Computed values

optB86b-vdW predicts that the (001) surface plane of ScRu4Sn6 (space group I-42m, no. 121) (slab thickness = 14.6 Å) (remark: doubtful: it includes the strain energy of another functional's geometry) has a surface energy of 1.66 J/m².